Simulation summary

## (101)-oriented alpha-cristobalite SiO<sub>2</sub> with 4.9 Q3 Si-OH surface sites per nm², band of the symmetric N-H stretch of NH2 bonded to Hf (one mode per cell) at the reacting site after the step O-HfI3* + NH3 → O-HfI2(NH2)* + HI (earlier: HfI4 binds at O-H and loses I as HI), cell area 1.6 nm²
GGA-PBEsol results
remark: not checked against measurements; another conformer than in r2SCAN+rVV10; the product may have lower forms; rough, from few k-points
IR intensity per cell summed over both in-plane directions: 51 km/mol

## bare (101) surface of anatase TiO<sub>2</sub>, F atom (bonded to B, and to Ti of the surface) of intact adsorbed BF3, surface coverage 0.86 nm⁻²
HSE06 ΔSCF on r2SCAN+rVV10 geometries results
remark: not checked against measurements
F 1s binding energy shift relative to F bonded to B in gas-phase BF<sub>3</sub>: -3.79 eV

## slab model of the monoclinic Hf<sub>0.5</sub>Zr<sub>0.5</sub>O<sub>2</sub> (001) surface (P21/c, free-standing, 6 cation layers), Hf/Zr alternating planes, 2×1 cell, bare surfaces, 2 La_Hf and 1 V_O per 53 Å² cell, dopants in the surface cation layer of the face whose vacuum level was lower before doping
r2SCAN+rVV10 results
remark: this method missed its lab check; includes a lasting rearrangement of the host
La segregation energy with respect to the middle of the slab (negative values favour segregation): -1.304 eV per La

## indium gallium oxide (amorphous, 1 In per 1 Ga), In atom (bonded to 5 O at 2.04 to 2.29 Å), quenched structure 5, no defects
LAK on r2SCAN geometries results
remark: such values missed their lab check, which had only other elements; a learned potential made the glass
C_Q (e²qQ/h) of ¹¹⁵In: 196 MHz